Calculated properties

| Crystal | Symmetry | Case | Method | Remark | Index of refraction | Birefringence | measured |
|---|---|---|---|---|---|---|---|
| Ca2ZnSi2O7 | P-421m | on the r2SCAN+D4 structure | r2SCAN | of the electrons alone, at long wavelengths | 1.70 | 0.00920 | refractive index = 1.669 (hardystonite, at 589 nm, in the basal plane) |
| cubic CoKF₃ | - | geometry optimized at the r²SCAN+U level | r2SCAN+U with independent particles and G0W0's gap, at 589 nm | - | 1.49 | 0.00206 | refractive index = 1.475 (at 589 nm) |